| Formula | Space group | Functional | Result |
|---|---|---|---|
| monoclinic Pt3Bi5Te | P2/m | r²SCAN+rVV10 | Bader partial charge averaged over Pt sites -0.79 e; Bader partial charge averaged over Bi sites 0.46 e; Bader partial charge averaged over Te sites 0.07 e |
| tetragonal RhPd2Al3 | P4/mmm | r2SCAN meta-GGA | Bader partial charge averaged over Rh sites -2.20 e; Bader partial charge averaged over Pd sites -1.76 e; Bader partial charge averaged over Al sites 1.91 e |
| rhombohedral Y3Pt8In | R3m | r2SCAN meta-GGA | Bader partial charge averaged over Y sites 1.80 e; Bader partial charge averaged over Pt sites -0.75 e; Bader partial charge averaged over In sites 0.56 e |
| Ca4MgNi3Si8O24 | C2 | r²SCAN+U | Bader partial charge averaged over Ca sites 1.64 e; Bader partial charge averaged over Mg sites 1.77 e; Bader partial charge averaged over Ni sites 1.40 e; Bader partial charge averaged over Si sites 3.32 e; Bader partial charge averaged over O sites -1.63 e |
| Ca2Pd4ZnSi3 | P-4m2 | r2SCAN meta-GGA | Bader partial charge averaged over Ca sites 1.44 e; Bader partial charge averaged over Pd sites -0.99 e; Bader partial charge averaged over Zn sites 0.28 e; Bader partial charge averaged over Si sites 0.27 e |
| monoclinic CoPdCl4 | C2/c | r²SCAN+U+rVV10 | Bader partial charge averaged over Co sites 1.26 e; Bader partial charge averaged over Pd sites 0.69 e; Bader partial charge averaged over Cl sites -0.49 e |
| monoclinic Y3ScAs4 | P2/c | r2SCAN meta-GGA | Bader partial charge averaged over Y sites 1.82 e; Bader partial charge averaged over Sc sites 1.71 e; Bader partial charge averaged over As sites -1.79 e |
| monoclinic Pb2PdCl6 | P21/c | r²SCAN+rVV10 | Bader partial charge averaged over Pb sites 1.37 e; Bader partial charge averaged over Pd sites 0.69 e; Bader partial charge averaged over Cl sites -0.57 e |
| tetragonal Mg3Ag4 | I4/mmm | r2SCAN meta-GGA | Bader partial charge averaged over Mg sites 1.56 e; Bader partial charge averaged over Ag sites -1.17 e |
| Rb2CaF4 | I4/mmm | r2SCAN meta-GGA | Bader partial charge averaged over Rb sites 0.90 e; Bader partial charge averaged over Ca sites 1.65 e; Bader partial charge averaged over F sites -0.86 e |
| hexagonal Yb5CuSn3 | P63/mcm | r2SCAN meta-GGA | Bader partial charge averaged over Yb sites 1.32 e; Bader partial charge averaged over Cu sites -1.09 e; Bader partial charge averaged over Sn sites -1.84 e |
| hexagonal Zn2Mo3O8 | P63mc | r²SCAN+U | Bader partial charge averaged over Zn sites 1.40 e; Bader partial charge averaged over Mo sites 2.16 e; Bader partial charge averaged over O sites -1.16 e |
| orthorhombic YFe2B6 | Immm | r2SCAN meta-GGA | Bader partial charge averaged over Y sites 1.75 e; Bader partial charge averaged over Fe sites 0.50 e; Bader partial charge averaged over B sites -0.46 e |
| tetragonal Fe2PaVO8 | I-4m2 | r²SCAN+U | Bader partial charge averaged over Fe sites 1.84 e; Bader partial charge averaged over Pa sites 3.02 e; Bader partial charge averaged over V sites 2.39 e; Bader partial charge averaged over O sites -1.14 e |
| orthorhombic Ta3CP | Cmcm | r2SCAN meta-GGA | Bader partial charge averaged over Ta sites 1.25 e; Bader partial charge averaged over C sites -2.02 e; Bader partial charge averaged over P sites -1.73 e |
| PbGaIBr4 | C2/m | r²SCAN+rVV10 | Bader partial charge averaged over Pb sites 1.12 e; Bader partial charge averaged over Ga sites 1.41 e; Bader partial charge averaged over I sites -0.41 e; Bader partial charge averaged over Br sites -0.53 e |
| orthorhombic MnS2 | Pnnm | r2SCAN meta-GGA | Bader partial charge averaged over Mn sites 1.31 e; Bader partial charge averaged over S sites -0.66 e |
| CaYPd2In4 | Amm2 | r2SCAN meta-GGA | Bader partial charge averaged over Ca sites 1.38 e; Bader partial charge averaged over Y sites 1.67 e; Bader partial charge averaged over Pd sites -1.20 e; Bader partial charge averaged over In sites -0.16 e |
| β-TcCl3 | - | r²SCAN+rVV10 | Bader partial charge averaged over Tc sites 1.34 e; Bader partial charge averaged over Cl sites -0.45 e |
| orthorhombic Zr2FeSi2 | Immm | r2SCAN meta-GGA | Bader partial charge averaged over Zr sites 1.42 e; Bader partial charge averaged over Fe sites -0.44 e; Bader partial charge averaged over Si sites -1.20 e |
| tetragonal Pd3Pt4In | I4/mmm | r2SCAN meta-GGA | Bader partial charge averaged over Pd sites 0.05 e; Bader partial charge averaged over Pt sites -0.31 e; Bader partial charge averaged over In sites 1.08 e |
| trigonal Ba2SrSi6O12N2 | P-3 | r2SCAN meta-GGA | Bader partial charge averaged over Ba sites 1.67 e; Bader partial charge averaged over Sr sites 1.70 e; Bader partial charge averaged over Si sites 3.29 e; Bader partial charge averaged over O sites -1.66 e; Bader partial charge averaged over N sites -2.42 e |
| tetragonal La4PdIn3 | P4/mmm | r2SCAN meta-GGA | Bader partial charge averaged over La sites 1.22 e; Bader partial charge averaged over Pd sites -1.47 e; Bader partial charge averaged over In sites -1.14 e |
| monoclinic LiBi2RuO6 | P21/c | r2SCAN meta-GGA | Bader partial charge averaged over Li sites 0.91 e; Bader partial charge averaged over Bi sites 2.01 e; Bader partial charge averaged over Ru sites 2.03 e; Bader partial charge averaged over O sites -1.16 e |